First-principles data

| compound | space group | system | theory | surface energy σ [J/m2] |
|---|---|---|---|---|
| (010) orthorhombic MoN₂Ti₃ surface | Imm2, no. 44 | t_film = 4.2 Å | DFT-PBE | 1.80 |
| (100) orthorhombic MoNb surface | Cmmm, no. 65 | t_film = 12.9 Å | PET-MAD-S 1.6 (machine-learned potential) | 2.94 |